First-principles data

Compound  Space group  System  Method  Surface energy γ [J m⁻²]
Sr<sub>2</sub>ZnPAs(100) slab  P2<sub>1</sub>/m  t<sub>film</sub> = 7.0 Å  r2SCAN+rVV10  0.49
SrPd<sub>2</sub>Si<sub>2</sub>(100) slab  I4/mmm  t<sub>film</sub> = 10.7 Å  r²SCAN  1.08